First-principles data

According to MS-PBEl, MnS2 (space group P63mc) (spins parallel) has a magnetic moment of 1.00 μB/atom. At the PBEsol+SOC level, Co2Ge2U (space group I4/mmm, tetragonal) shows a magnetic moment of 0.46 μB/atom. At the DFT-PBEsol level, Co5CuPt (space group I4mm, tetragonal) (+1.5% shear deformation between [110] and [001]) shows a magnetic moment of 1.22 μB/atom. According to v2-sregTM, CoV (space group Pm-3m, cubic) has a magnetic moment of 0.96 μB/atom. According to AM05+SOC, Al5Co2Ni2Rh (space group P4mm, tetragonal) (remark: doubtful) has a magnetic moment of 0.01 μB/atom. At the PBEsol+U+SOC level, GdCuO2 (space group R-3m) shows a magnetic moment of 1.74 μB/atom. At the SCAN+rVV10 level, Cs2I6Ru (space group Fm-3m, cubic) (keeping the Rb2RuI6 lattice) shows a magnetic moment of 0.22 μB/atom. According to DFT-PBEsol, CFe3N5Ti3 (space group P3m1, trigonal) (keeping the Ti3Al3CN5 lattice) has a magnetic moment of 0.22 μB/atom. At the rev-vdW-DF2 level, Al5CoCu3Ni (space group P4mm, tetragonal) shows a magnetic moment of 0.06 μB/atom. According to DFT-r2SCAN, Ag6HfMg3Ti2 (space group Cmmm, orthorhombic) (+2% uniaxial deformation along [100], cell otherwise fixed) has a magnetic moment of 0.27 μB/atom. At the HISS level, CoFe7 (space group Fm-3m, cubic) shows a magnetic moment of 2.91 μB/atom. According to DFT-PBEsol, MnNi3Pt2 (space group Pmmm, orthorhombic) (P = 4 GPa) (remark: doubtful) has a magnetic moment of 0.70 μB/atom. According to DFT (LDA), Ir2MnTa (space group P4/mmm, tetragonal) (parallel spins) (remark: doubtful) has a magnetic moment of 0.42 μB/atom. At the DFT-PBEsol level, AgCoFeV (space group Pmmm, orthorhombic) (remark: doubtful) shows a magnetic moment of 0.24 μB/atom. According to DFT-r2SCAN, Au6HfMn (space group C2/m, monoclinic) has a magnetic moment of 0.57 μB/atom. At the vdW-DF-cx level, Fe4GaGeIr2 (space group P-4m2, tetragonal) shows a magnetic moment of 1.24 μB/atom. At the DFT-r2SCAN level, Cl6Cs2NaTi (space group Fm-3m, cubic) (P = 1.5 GPa) shows a magnetic moment of 0.10 μB/atom. At the mBEEF level, MnNb2Te4 (space group C2/m, monoclinic) (UUD spin structure) shows a magnetic moment of 0.21 μB/atom. According to vdW-DF2, Cl3FMnTl2 (space group Immm, orthorhombic) (remark: not the ground state) has a magnetic moment of 0.71 μB/atom. At the DFT-r2SCAN level, NbO8Ti2V (space group P2/m, monoclinic) (+1.5% isotropic strain within the (001) plane) shows a magnetic moment of 0.17 μB/atom. According to LDA+U, MnNa2O4Rb (space group I-4, tetragonal) has a magnetic moment of 0.25 μB/atom. At the SCAN+rVV10 level, CoMoTiW (space group Imm2, orthorhombic) shows a magnetic moment of 0.34 μB/atom. According to DFT-r2SCAN, BaPrAlO4 (space group Cmcm) has a magnetic moment of 0.29 μB/atom. According to DFT (LDA), FeGa2Ir3 (space group P4/mmm, tetragonal) has a magnetic moment of 0.65 μB/atom.